First-principles data

crystal; symmetry; theory; mean electron mass [electron masses]
BaRhO6I; P312; SCAN+rVV10; 1.01